{"compound": "Mg2AlO2(BO3)", "space_group": "Pbam", "method": "DFT-r2SCAN", "bandgap pressure coefficient αP [meV/GPa]": 48.5, "computed V(dE_g/dV) [eV]": -8.77, "computed change in the smallest direct energy gap per unit volumetric strain [eV]": -8.68, "bulk modulus (K) [GPa]": 181}
{"compound": "CsSmS2", "space_group": "P63/mmc", "method": "r2SCAN+rVV10", "remark": "4f levels left out", "bandgap pressure coefficient αP [meV/GPa]": -36.6, "computed V(dE_g/dV) [eV]": 1.67, "computed change in the smallest direct energy gap per unit volumetric strain [eV]": 2.24, "bulk modulus (K) [GPa]": 45.5}
{"compound": "trigonal SrB12H12", "space_group": "P31c", "method": "DFT-r2SCAN", "bandgap pressure coefficient αP [meV/GPa]": 82.0, "computed V(dE_g/dV) [eV]": -1.78, "computed change in the smallest direct energy gap per unit volumetric strain [eV]": -1.67, "bulk modulus (K) [GPa]": 21.7}
{"compound": "BaZnMoF7", "space_group": "P21/c", "method": "r2SCAN+U", "bandgap pressure coefficient αP [meV/GPa]": 51.6, "computed V(dE_g/dV) [eV]": -3.03, "computed change in the smallest direct energy gap per unit volumetric strain [eV]": -3.22, "logarithmic derivative of the magnetic moment with respect to volume": 0.02, "bulk modulus (K) [GPa]": 58.6}